{"compound": "reactant-side complex (gas-phase protolysis, Ta(OH)F₄ + H₂O → Ta(OH)₂F₃ + HF)", "system": "spin multiplicity 1", "method": "ωB97X-D3(BJ)", "S − S(separated reactants) at 298 K and 1 bar [J/(mol K)]": -138.2, "total Hirshfeld charge of the reactant 1 fragment [e]": -0.26}
{"compound": "indium gallium oxide (amorphous, 1 In per 2 Ga)", "system": "O atom (neighbours Ga at 1.82 Å (which has 4 O), Ga at 1.84 Å (4 O), In at 2.52 Å (6 O)), pristine structure from quench run 7, 1 eV line broadening, absolute energy scale set by the measured peak of ZnO", "method": "r2SCAN with half a core hole", "remark": "such values missed their lab check; a learned potential made the glass", "rising-edge energy at 0.25 Mb in the O K-edge absorption spectrum [eV]": 532.11, "E_centroid (O K-edge XAS, 528–548 eV) [eV]": 538.55, "O K-edge XAS peak position (1st of 2 peaks) [eV]": 534.7, "energy of the 2nd of 2 peaks in the O K-edge XANES [eV]": 537.7}
{"compound": "indium gallium oxide (amorphous, 1 In per 5 Ga)", "system": "O atom (bonded to 3 Ga at 1.85 to 1.94 Å), non-defective cell, melt-quench realization 6", "method": "LAK on r2SCAN geometries", "remark": "such values missed their lab check; a learned potential made the glass", "¹⁷O QCC (C_Q) [MHz]": 6.06}
{"compound": "the reaction SiH4* → SiH3* + H* on Si-terminated Mo3Si(110) precovered with 8.9 Si per nm²", "system": "1.35 nm² cell", "method": "RPBE//rev-vdW-DF2", "remark": "not checked against measurements", "reaction energy for separately adsorbed reactants and products [eV]": -0.88}
{"compound": "Sn_4 on bare wz-ZnO(10-10)", "system": "lowest-lying isomer found, unreacted with the support", "method": "rev-vdW-DF2", "remark": "the same calculation in r2SCAN+rVV10 missed its lab check; the program warned about an electronic state", "cluster binding energy per atom with respect to atoms in vacuum (> 0 if bound) [eV]": 3.19}
{"compound": "hexagonal GeO2", "system": "Ce on Ge's site, with the pure elements as reservoirs", "method": "HSE", "remark": "a hybrid suits this metal reservoir poorly; not checked against measurements", "formation energy ΔEf with the Fermi level at the center of the bandgap [eV]": -4.06, "favored charge state for the Fermi level at the gap center [e]": 0.00, "formation energy E_f of the defect with charge +2 for a Fermi level at the top of the valence band [eV]": -5.93, "formation energy E_f of the defect with charge +1 for a Fermi level at the top of the valence band [eV]": -5.06, "formation energy E_f of the defect with charge 0 for a Fermi level at the top of the valence band [eV]": -4.06, "formation energy E_f of the defect with charge -1 for a Fermi level at the top of the valence band [eV]": 0.69}
{"compound": "Al(C₂H₅)₃* → Al(C₂H₅)₂* + C₂H₅* over Al₃Sc(111) terminated by Al and Sc, C₂H₅ precoverage 5.2 nm⁻²", "system": "slab area 1.16 × 10⁻¹⁴ cm² per cell", "method": "rev-vdW-DF2", "remark": "this method missed its lab check on clean surfaces' barriers; the layer rearranges into a higher form than its reference, and a lower one may exist", "forward activation barrier from the adsorbed reactant [eV]": 2.02, "transition-state energy relative to the gas-phase reactant [eV]": 1.34}
{"compound": "nitrogen vacancy (V_N) in the vicinity of the Si₃N₄/Si(111) interface", "system": "z = 2.4 Å into a-Si₃N₄ (z = 0 at interface 1), bonding neighbors: 3 Si", "method": "TASK", "remark": "one site in one model; the defect moves or rebonds away from this site; the same calculation in HSE06 missed its lab check", "+1/-1 CTL with respect to the VBM of Si [eV]": 0.85}
{"compound": "antipolar orthorhombic (Pbca) Hf₀.₅Zr₀.₅O₂ doped with 12.5 cat.% Gd, charge-compensated by oxygen vacancies on 3.12% of the O sites", "system": "coherent with the (001) plane of the polar phase at +2% biaxial strain, in its own most stable orientation, one SQS supercell (Hf₁₄Zr₁₄Gd₄O₆₂)", "method": "r2SCAN+rVV10", "remark": "not checked against measurements; 4f levels left out", "calculated energy band gap (counting any defect levels) [eV]": 4.21}
{"compound": "O-deficient site (V_O) with 2 H added, close to the a-ZrO₂/a-Al₂O₃ interface", "system": "within non-crystalline Al₂O₃, 0.1 Å from interface no. 1", "method": "r²SCAN", "remark": "one site in one model; not checked against measurements", "binding energy of 2 H relative to free atoms (positive = bound), in charge state +1 before and after [eV]": 4.92, "binding energy of 2 H relative to free atoms (positive = bound), in charge state 0 before and after [eV]": 5.56, "binding energy of 2 H relative to free atoms (positive = bound), with the Fermi level at the conduction band minimum of amorphous ZrO₂ [eV]": 5.56}
{"compound": "loss of one H atom from adsorbed CH₃OH to the Mo(110) surface, leaving CH₃O* and H*, at a chlorine precoverage of 8.9 atoms per nm²", "system": "slab area 1.12 × 10⁻¹⁴ cm² per cell", "method": "optB88-vdW//rev-vdW-DF2", "remark": "the same calculation in rev-vdW-DF2 missed its lab check on clean surfaces' barriers; the layer rearranges into a higher form than its reference, and a lower one may exist", "reverse activation barrier from the separately adsorbed products [eV]": 1.51}
{"compound": "regular Ga–O bond near the Al₂O₃/In₀.₅Ga₀.₅As(110) interface", "system": "0.0 Å into the amorphous Al2O3 from interface 1, the upper (110) face of In0.5Ga0.5As against Al2O3, total charge 0, reaction: Ga-O + H2 → Ga-H + H-O", "method": "RPBE", "remark": "one path at one site in one model; not checked against measurements", "forward barrier height [eV]": 0.69, "reverse reaction barrier [eV]": 0.21, "total-energy change from initial to final state [eV]": 0.48}
{"compound": "bixbyite diindium trioxide", "system": "Ir substituting for In (Ir_In), +3 charge state, spin-3/2, at the In site with 6 O neighbors at an average distance of 2.18 Å, near-S₆ symmetry", "method": "r2SCAN on HSE06 geometries", "total spin population on the In atoms [electrons]": 0.05, "total spin population on the Ir atoms [electrons]": 1.49, "total spin population on the O atoms [electrons]": 1.46}
{"compound": "wurtzite aluminium nitride", "system": "complex of Zn substituting for Al and a N monovacancy (Zn_Al–V_N), charge -1, spin 1/2, about Cs symmetry, nucleus: Al with 4 N at 1.87 to 1.90 Å, 5.9 Å from the atom with the most spin, mean of 2 alike", "method": "HSE", "²⁷Al quadrupolar coupling constant [MHz]": 2.56, "η": 0.84, "net spin within the atom's Voronoi cell [electrons]": 0.007, "s contribution to the site's PAW-sphere spin magnetisation [electrons]": 0.001, "integrated p spin density inside the atomic PAW sphere [electrons]": 0.002, "d-orbital spin population in the atom's PAW sphere [electrons]": 0.001}
{"compound": "reaction Ge(GeH₃)(OH)₂-GeH₃ + HF₂⁻ (Ge-Ge cleavage, aqueous, Ge cluster model)", "system": "associative attack at 1 molar etchant, with 6 more water molecules included explicitly", "method": "LC-ωPBE-D3(BJ)/SMD//B3LYP-D4", "remark": "this method missed its lab check", "free energy of the pre-reaction complex with respect to the isolated reactants at 25 °C [kJ/mol]": 16.7, "ΔG(separated reactants → TS1) for Ge-F formation with 2 H transfers at 25 °C [kJ/mol]": 60.3, "relative Gibbs energy of intermediate 1 (adduct, 25 °C, separated reactants = 0) [kJ/mol]": 36.3, "Gibbs free energy of TS2 (Ge–Ge bond cleavage) relative to the separated reactants at 25 °C [kJ/mol]": 137.5, "G(INT2) − G(separated reactants) at 25 °C (bond broken, new group on the center) [kJ/mol]": 127.5, "free energy of the product complex with respect to the isolated reactants at 25 °C [kJ/mol]": 10.6}
{"compound": "Bi/Li-substituted CaTiO₃ in the perovskite structure (1 Ca-site Bi and 1 Ca-site Li per 8 f.u.)", "system": "most stable configuration found, fully relaxed, Pm symmetry, pseudocubic a ≤ b ≤ c, clamped single-domain values at 0 K", "method": "r2SCAN+rVV10 with PBEsol's Born charges and ε∞", "remark": "this method missed its lab check; the perovskite cell's tilts and polarity may come from its cation order; the cell is polar, so this may be a frozen ferroelectric's response; r2SCAN+rVV10 overestimates undoped CaTiO3's permittivity", "average static permittivity ⟨εs⟩": 125, "static dielectric constant ε0 in the a direction": 180, "static dielectric constant along b": 139, "static dielectric tensor component εcc": 56.0}
{"compound": "atomic B on the Mo/Si-terminated tetragonal MoSi2(110) surface", "system": "1.9 B atoms/nm², most stable site", "method": "BEEF-vdW on rescaled rev-vdW-DF2 geometries", "remark": "the same calculation in rev-vdW-DF2 missed its lab check on pure metals", "B adsorbate formation energy relative to BH₃(g) less 3/2 H₂(g) (negative means exothermic) [eV]": -0.21}
{"compound": "Ni(CH₂CHCH₂)₂* → Ni(CH₂CHCH₂)* + CH₂CHCH₂* on the (110) face of NiAl, Al/Ni-terminated, with 2.1 CH₃CH(CH₂)CH₃ nm⁻² preadsorbed", "system": "slab area 0.94 × 10⁻¹⁴ cm² per cell", "method": "harmonic transition-state theory on RPBE//rev-vdW-DF2", "remark": "may be too fast, as any rise to the separated fragments isn't counted", "log10 of the probability of reaction per impinging gas molecule at 300 °C, provided the layer does not block it": -18.1}
{"compound": "4H-carborundum", "space_group": "P6₃mc, no. 186", "system": "complex of As substituting for Si and a Si monovacancy (As_Si–V_Si), h and k Si sites, moment 1 μB for q = -2 and 0 μB for q = -3, metastable structure for q = -2", "method": "HISS", "remark": "such values missed their lab check", "Eem for electron capture at q = -2 (vertical, if radiative) [eV]": 0.10, "vertical photoionization energy for electron emission from charge state -3 [eV]": 1.04, "vertical emission energy for radiative hole capture at charge state -3 [eV]": 2.64, "vertical hole photoionization energy of the defect in charge state -2 [eV]": 3.58}
{"compound": "NiSi(010) (clean surface, Pnma indexing, b = shortest axis)", "system": "Nb atom (in Cl3Nb; bonded to 3 Cl, and to 4 Si and 4 Ni of the surface) of reacted NbCl5 (split into Cl3Nb (on Ni and Si), Cl (on Si) and Cl (on Ni and Si)), at a coverage of 0.89/nm²", "method": "r2SCAN ΔSCF on r2SCAN+rVV10 geometries", "remark": "its lab check passed, but had no case like this; the thin slab distorts; the surface is metastable, as it has a lower form; its calibration, in a metal, may not carry over; other products may be lower; less sure for a transition metal in a compound", "Nb 3d5/2 core-level binding energy relative to EF (calibrated against one experimental peak) [eV]": 203.58}
{"compound": "the transition state for diffusion of F into the Si-terminated NiSi2(111) surface", "system": "the most weakly bound atom of an adsorbed layer of 9.8 F atoms/nm² (5 per cell), with the others left on the surface, between its most stable site up to 2.58 Å deep and that 2.58 to 5.16 Å deep", "method": "rev-vdW-DF2", "remark": "a whole plane shifted sideways, so it may depend on the slab's size", "vertical offset of F above the highest atoms of the clean substrate [Å]": -4.27, "nearest F–Si separation [Å]": 1.75, "nearest F–Ni separation [Å]": 2.16, "nearest-neighbor F–F distance between this atom and the rest of the layer [Å]": 6.30, "Bader effective charge of F [e]": -0.96}
{"compound": "Ti cluster with 6 atoms on Ag(111)", "system": "not reacted with the substrate", "method": "GGA-PBEsol", "remark": "the same calculation in r2SCAN+rVV10 missed its lab check; rests on an intact structure that is metastable against reacting with the surface; the program warned about an electronic state", "energy of the non-flat (heaped or upright) geometry referenced to the flat-lying geometry [eV]": -0.47}
{"compound": "zinc-blende gallium monoarsenide", "system": "complex of As on the Ga site and Be substituting for Ga (As_Ga–Be_Ga), charge 0, spin 1/2, about Cs symmetry, nucleus: Ga with 4 As at 2.45 to 2.46 Å, 6.13 Å from the atom with the most spin", "method": "DD-PBE0 on HSE06 geometries", "net spin within the atom's Voronoi cell [electrons]": 0.008}
{"compound": "amorphous In-Zn oxide (In:Zn = 2:1)", "system": "Zn atom (bonded to 4 O; 3.74 Å from the defect) at an O vacancy (charge +2; the missing O was bonded to 4 In; nearest metals In at 2.4 Å, In at 2.4 Å, In at 2.7 Å, In at 2.9 Å and Zn at 3.6 Å)", "method": "HSE06 on r2SCAN geometries", "remark": "such values missed their lab check; a learned potential made the glass", "⁶⁷Zn quadrupolar coupling constant C_Q [MHz]": 14.7}